Simulation summary

formula & theory & remark & effective work function [eV] \\
\hline
Pd3Ti on amorphous HfO2 & r2SCAN & a learned potential made the glass; this method failed a lab check: effective work function on HfO₂ & 4.237 \\
a-ZrO2 covered by largely disordered AuLu, with 2 interfacial O atoms per nm² & r2SCAN & a learned potential made the glass; this method failed its lab check & 3.429 \\